crystal & symmetry & case & method & remark & result \\
\hline
gas-phase dissociative electron attachment e⁻ + Ga(Me-amd) → Ga + Me-amd⁻ & - & Me-amd: N,N'-dimethylacetamidinato & CCSD(T)//ωB97X-D3(BJ) & not checked against measurements & thermochemical threshold E$_{th}$(0 K) 1.95 eV \\
polar orthorhombic (Pca21) HfO2 with Ni on 9.38% of the cation sites and compensating vacancies on 4.69% of the O sites & - & stress-free, one quasi-random Hf29Ni3O61 cell, single domain, axis 1 the long one and 3 along the polarization as counted from fluorite & PBEsol & not checked against measurements; the gap is narrow, which makes responses unsure & elastic stiffness constant C$_{11}$ 337 GPa; elastic stiffness constant C$_{22}$ 340 GPa; elastic stiffness constant C$_{33}$ 344 GPa; elastic stiffness constant C$_{23}$ 117 GPa; elastic stiffness constant C$_{13}$ 112 GPa; elastic stiffness constant C$_{12}$ 135 GPa \\
TiN(100) (clean surface) & - & reaction [C5H9O2]* + Ru(EtCp)2 → EtCp* + [C5H9O2]Ru(EtCp)* (Ru(EtCp)2 = bis(ethylcyclopentadienyl)ruthenium) at a full inhibitor layer of pivalic acid (bound by tBuCOOH → C5H9O2* + ½ H2; 3.9 per nm²), less one molecule per cell,, 1.78 nm² cell & r2SCAN+rVV10 & not checked against measurements; a lower path may exist; a structure isn't fully relaxed; from a constrained structure, not a true saddle; its electronic state is in doubt & transition-state energy relative to the adsorbed state 7.33 eV \\
2H-WSe$_2$ & - & $\mathrm{Cl_{Se}}$-$\mathrm{O_{Se}}$, 2H polytype, at the measured lattice, charge +1, atom: O with 3 W at 2.06 to 2.07 Å, part of the defect & HSE06 ΔSCF on r2SCAN geometries & such values missed their lab check & O 1s core-level binding energy shift relative to substitutional O on the Se site in charge state 0 0.61 eV \\
zinc-blende GaAs & F-43m & interstitial Zn & G0W0 from r2SCAN + r2SCAN relaxation energies & a lower state may be missing; spin-orbit coupling matters here, and is left out; not converged with the cell's size; not checked against measurements & E(+/2+) - E$_{VBM}$ 1.00 eV; E(0/+) - E$_{VBM}$ 1.27 eV \\
clean (0001) facet of Ru & - & reaction Ru(PhEt)(Et-chd) → Ru(PhEt)* + Et-chd* (Ru(PhEt)(Et-chd) = (1-ethyl-1,4-cyclohexadiene)(ethylbenzene)ruthenium) at a full inhibitor layer of trimethoxy(propyl)silane (bound by Si(nPr)(OMe)3 → SiC6H15O3* + ½ H2; 1.9 per nm²), 1.57 nm² cell, gas at 10 Pa & transition-state theory on optB88-vdW//r2SCAN+rVV10 & not checked against measurements; a higher saddle may lie on the way; from a constrained structure, not a true saddle; the inhibitors move aside, over an unknown barrier; with estimated vibrations & activation energy for reaction out of the adsorbed state from the Arrhenius equation at 250 °C 3.05 eV; base-10 logarithm of the unimolecular rate constant from the adsorbed state in s⁻¹ at 250 °C -14.3; log10 of the site-normalised forward rate (s⁻¹) at 250 °C, reverse step neglected -20.2 \\
Hf3Ni4Ge4 & Immm & r2SCAN structure, axes a < b < c & PBEsol & - & ballistic conductance per unit area across the (111) plane 0.225 ×10¹⁵ S/m² \\
Σ25 (430)[001] symmetric tilt grain boundary in diamond-cubic Si & - & - & HSE06 & not checked against measurements; may depend on the cell's size & work of separation of the interface 2.70 J m-2 \\